Calculated properties

formula; space group; functional; result
Pb2 Se3 Sn2 Te1; Pmmm, no. 47; GGA-PBE; "crystallographic density Dx 6.965 g/cm³; mean nearest-neighbour distance 3.082 angstrom; lattice constant a 4.398 angstrom; unit cell dimension b 6.261 angstrom; cell parameter along the c axis 8.800 angstrom; avg. NN distance at the Pb site (6 neighbors) 3.117 angstrom"
MgCdSe2; I-42d; LDA; ΔEf -0.89 eV per atom